DFT results

Formula, Space group, Functional, Result
RbAgSnTe3, P2_1/m, r2SCAN+rVV10, Ag–Ag nearest-neighbor distance 2.81 angstrom; shortest Ag–Te distance 2.83 angstrom; shortest Sn–Te distance 2.89 angstrom; shortest Rb–Te distance 3.66 angstrom
MgHf6In, P4/mmm, r²SCAN, Hf–Hf nearest-neighbor distance 3.12 angstrom; shortest Hf–In distance 3.12 angstrom; shortest Mg–Hf distance 3.12 angstrom
Rh4Cu, I4/m, r²SCAN, shortest Rh–Cu distance 2.65 angstrom; Rh–Rh nearest-neighbor distance 2.65 angstrom
TlScGeCl6, P312, r2SCAN+rVV10, shortest Sc–Cl distance 2.50 angstrom; shortest Ge–Cl distance 2.65 angstrom; shortest Tl–Cl distance 3.14 angstrom
Co2FeSe4, Cm, r²SCAN, shortest Co–Se distance 2.37 angstrom; shortest Fe–Se distance 2.47 angstrom
Na6P4O10·4H2O, P-1, r²SCAN, shortest H–O distance 0.97 angstrom; shortest P–O distance 1.52 angstrom; shortest Na–O distance 2.26 angstrom
WRh6Pt, C2/m, r²SCAN, Rh–Rh nearest-neighbor distance 2.65 angstrom; shortest W–Rh distance 2.67 angstrom; shortest Rh–Pt distance 2.72 angstrom
BaLaCuS3, Pnma, r2SCAN+rVV10, shortest Cu–S distance 2.34 angstrom; shortest La–S distance 2.82 angstrom; shortest Ba–S distance 3.15 angstrom
BaZnIn3, I-4m2, r²SCAN, In–In nearest-neighbor distance 2.88 angstrom; shortest Zn–In distance 2.88 angstrom; shortest Ba–In distance 3.71 angstrom
Rb2Pu2F7, Cmmm, r²SCAN, shortest Pu–F distance 2.41 angstrom; shortest Rb–F distance 2.70 angstrom
K2TlNpCl6, P21/c, r2SCAN+rVV10, shortest Np–Cl distance 2.73 angstrom; shortest K–Cl distance 3.10 angstrom; shortest Tl–Cl distance 3.10 angstrom
NaPa2WO8, Cmmm, r²SCAN, shortest W–O distance 1.94 angstrom; shortest Pa–O distance 2.15 angstrom; shortest Na–O distance 2.18 angstrom